Computed values

Task: estimate the LDA result for the (111) surface of L12 ZrIr3 in Pm-3m (9.2 Å film).
Answer: work function 4.8 eV

Q: What does SevenNet-0 (machine-learned potential) give for ordered SnAs0.75P0.25 in Pm-3m?
A: The volume is 24 Å³ per atom.

Task: estimate the r²SCAN result for ordered CoSi0.5Ge0.5 in P21.
Answer: volume 11 Å³ per atom

Q: What does r²SCAN give for the (10-10) surface plane of scandium ruthenium germanide (ScRuGe) in P-62m (11.9 Å film)?
A: The density of states within about 0.2 eV of the Fermi level is 0.511 states/eV per atom.

Q: What does GGA-PBE give for Ag4WO4 in I4/mmm (remark: doubtful: it includes the strain energy of another functional's geometry)?
A: The formation energy is -0.6 eV per atom.

Q: What does r²SCAN give for a neutral oxygen vacancy (V_O) in lithium niobite (LiNbO2) (32-atom cell, from the pure elements)?
A: The formation energy is 6.1 eV.

Q: What does GGA-PBEsol give for zircon-type scandium phosphate in I41/amd?
A: The theoretical smallest direct gap is 4.961 eV.

Task: estimate the GGA-PBE result for the (100) surface of TiNbO4 in Cmmm (9.9 Å film) (remark: doubtful: it includes the strain energy of another functional's geometry).
Answer: surface energy 0.7 J/m²

Q: What does r²SCANh give for the neutral lithium interstitial (Li_i) in rock-salt rubidium bromide in Fm-3m (32-atom cell)?
A: The theoretical widest gap near the Fermi level is 4.996 eV, the theoretical gap between filled and empty levels is 0.000 eV and the largest spin moment on one atom is 0.005 μB.
In the lab, undoped RbBr (rocksalt, Fm-3m) shows a band gap of 7.4 eV.

Q: What does GGA-PBE give for a neutral oxygen vacancy (V_O) in ferroelectric lithium tantalate in R3c (40-atom cell)?
A: The theoretical widest gap near the Fermi level is 2.978 eV and the theoretical gap between filled and empty levels is 0.606 eV.
In the lab, undoped LiTaO3 (R3c) shows a band gap of 4.6 eV.

Q: What does revPBE give for HfSnO4 in Cmmm?
A: The theoretical band gap is 2.5 eV.

Q: What does LDA give for antimony at the germanium position (Sb_Ge) in Sn2HfGeN4 in Cm (1 in 4) (remark: doubtful: the moment doesn't fit the electron count, so bands are partly filled on this k-mesh)?
A: The net spin moment of the cell is 0.846 μB and the largest spin moment on one atom is 0.105 μB.

Task: estimate the LDA result for AgCdIn intermetallic in Fmmm.
Answer: lowest optical phonon at the zone centre (negative if imaginary) 49.24 cm⁻¹

Q: What does HSE06@PBE give for the (10-10) surface plane of ordered CdS0.5Se0.5 in P63mc (11.0 Å film)?
A: The theoretical smallest direct gap is 1.650 eV.

Q: What does PET-OMAD-S (machine-learned potential) give for W5Mo2 intermetallic in Fmmm?
A: The volume is 16 Å³ per atom.

Q: What does GGA-PBE give for the (10-10) surface of WN in P63mc (10.1 Å film)?
A: The surface energy is 1.0 J/m².

Task: estimate the GGA-PBE result for the (11-20) surface of NbSiC2 in P63mc (4.8 Å film) (remark: doubtful: the average over energy may be far from the value at the Fermi level itself, and can even change the other way).
Answer: density of states within about 0.2 eV of the Fermi level 0.224 states/eV per atom

Task: estimate the LAK result for the (110) surface of rock-salt LiCl in Fm-3m (8.9 Å film).
Answer: electron affinity 1.4 eV

Task: estimate the HSE result for the (11-20) surface of KO3Br in R3m (12.1 Å film).
Answer: ionization energy 7.5 eV

Q: What does PET-OMat-S+D3(BJ) (machine-learned potential) give for a neutral nitrogen vacancy (V_N) in Ga2AlNP2 in Imm2 (30-atom cell, from the pure elements)?
A: The formation energy is 2.6 eV.

Q: What does GGA-PBE give for a neutral Nb vacancy in TiNb2MoN4 in P-6m2 (32-atom cell) (remark: doubtful)?
A: The density of states within about 0.4 eV of the Fermi level is 0.396 states/eV per atom, the net spin moment of the cell is 2.485 μB and the largest spin moment on one atom is 0.478 μB.

Task: estimate the GGA-PBEsol result for Se substituting for Sb in Ga4Sb3P in P-43m (8.33% Se).
Answer: density of states within about 0.4 eV of the Fermi level 0.177 states/eV per atom

Q: What does HSE06@PBE give for a sheet of Hf3Se5Te in R3 (2 layers) (remark: doubtful)?
A: The ionization energy is 5.5 eV.

Task: estimate the PET-OMat-S (machine-learned potential) result for HfCoGa in P-62m.
Answer: formation energy -0.6 eV per atom